Computed values

| Compound | Space group | System | Method | Remark | Result |
|---|---|---|---|---|---|
| ceria (ceric oxide) | - | Zn replacing Ce | DD-RSH-CAM | r2SCAN misplaces the host's 4f levels; a charge may not be stable | charge-state transition level (4+/3+) referenced to the VBM 1.49 eV; charge-state transition level (4+/3+) under the CBM 3.64 eV; charge-state transition level (3+/2+) referenced to the VBM 1.68 eV; charge-state transition level (3+/2+) under the CBM 3.46 eV; charge-state transition level (2+/+) referenced to the VBM 1.68 eV; charge-state transition level (2+/+) under the CBM 3.45 eV |
| YAG (Y3Al5O12) | Ia-3d | C on Y's site | r²SCAN with HSE06 band edges | an unsure finite-size correction; the carriers may be the host's own; a charge may not be stable; the host's gap may be too narrow; this method missed its lab check | charge-state transition level (2-/3-) referenced to the VBM 5.92 eV; charge-state transition level (2-/3-) under the CBM 0.33 eV |
| Fe substituting for W adjacent to V_S in free-standing monolayer 2H-WS2 | - | - | rev-vdW-DF2 | such values missed their lab check | charge-state transition level (0/-) referenced to the VBM 1.48 eV; charge-state transition level (0/-) under the CBM 0.39 eV; ε(0/-1) − E_vac -4.45 eV; charge-state transition level (-/2-) referenced to the VBM 2.89 eV; charge-state transition level (-/2-) under the CBM -1.02 eV; ε(-1/-2) − E_vac -3.04 eV |
| zincblende gallium monophosphide | F-43m | Zn in an interstitial position | HSE06 hybrid DFT | a lower state may be missing; the guest may have taken a host atom's site; this method missed its lab check | charge-state transition level (2+/0) referenced to the VBM 1.27 eV; charge-state transition level (2+/0) under the CBM 0.99 eV |